DFT results

Formula  Symmetry  Theory  Calculated minimum vertical band gap [eV]
InAl2As3  I-4m2  PBE  0.850